DFT results

compound & space group & system & functional & electronic DOS in a window of about ±0.4 eV centered on the Fermi energy [states/eV per atom] & spin polarization around the Fermi energy [%] & net μ$_{spin}$ per cell [μB] & maximum local spin moment [μB] \\
\hline
MnNiP & P-62m & As substituting for P (next to 6 Mn and 3 Ni), 1 in 9 & r2SCAN+rVV10 & 0.563 & -20.61 & 25.92 & 2.915 \\